| compound | case | functional | remark | binding energy of 3 H relative to free atoms (positive = bound), in charge state +1 before and after [eV] |
|---|---|---|---|---|
| Si vacancy decorated with 3 H atoms near the interface of Si₃N₄ on Si(001) | 3.8 Å into the Si from interface 1 | HISS | one site in one model; not checked against measurements | 9.50 |